Calculated properties

r2SCAN meta-GGA gives TiFe₂Ge₂ (space group I4/mmm) a volume of 14.5 Å³ per atom.